DFT results

| crystal | space group | theory | largest local magnetic moment (spin contribution) [μB] |
|---|---|---|---|
| LaNdO$_{3}$ | P3m1 | DFT-LDA | 2.962 |